Calculated properties

When Ta substituting for Zr (site 3 of 3) in ZrNbCN (P3m1) (1 in 12) is calculated with r2SCAN, the electronic DOS in a window of about ±0.4 eV centered on the Fermi energy is 0.276 states/eV per atom.
When Fe2 Os1 P4 Ru1 (No. 6) is calculated with SevenNet-0 (machine-learned potential) (remark: doubtful: it relaxed to a cell whose proportions differ from the given one's by over 8%), the enthalpy of formation is -0.55 eV per atom.
When an As atom occupying a Te lattice site (next to 4 Ge and 2 Sn) in Ge3 Se4 Sn3 Te2 (No. 8) (As doping level: 25%) is calculated with MS2, the theoretical electronic gap between occupied and empty levels is 0.000 eV.
We ran rVV10 on a sheet of ZrSn4S10 (C2/m) (1 layer) and found that its CBM depth below vacuum is 5.93 eV.
When Ge1 La4 P2 (010) (No. 63) (13.7 Å thick) is calculated with vdW-DF3-opt2, the E_vac − E_F is 3.05 eV.
When Ba2CaLa3Ge3Sn3 (C2) is calculated with HSE03, the theoretical energy band gap is 0.00 eV.
We ran r2SCAN on neutral Co on the Ge site in åkermanite-type Ba₂CoGe₂O₇ (24-atom supercell) and found that its mean outward displacement of first-shell atoms from the defect site is 0.082 Å and its maximum displacement of a host atom from its unrelaxed position is 0.119 Å.
We ran OFR2 on Cr2 N6 Nb1 Ti3 (No. 156) and found that its electronic DOS in a window of about ±0.4 eV centered on the Fermi energy is 0.378 states/eV per atom, its spin polarisation in the vicinity of the Fermi level is -2.68 % and its largest on-site spin moment is 2.575 μ_B.
We ran HSE06 on B1 P1 Ta2 (11-20) (No. 194) (5.0 Å thick) (remark: doubtful: it includes the strain energy of another functional's geometry) and found that its surface energy per unit area is 3.34 J m-2.
We ran PET-OMat-S (machine-learned potential) on a neutral Ge vacancy (5-fold site) in ordered SrAg₂Sn₀.₅Ge₁.₅ (No. 115) (vs. pure elements, 30 atoms/cell) and found that its formation energy E_f is 0.75 eV.
When a (001) film of Mn3Co2 (about 9 Å thick ({11-21} on the underlying hexagonal axes), with Ir for the outermost Co) is calculated with PBEsol (remark: doubtful), the net magnetic moment μ is 0.77 μ_B/atom.
When the (110) surface of RhPdZnGa (P4mm) (8.6 Å film) is calculated with PBEsol, the electronic DOS in a window of about ±0.2 eV centered on the Fermi energy is 0.356 states/eV per atom.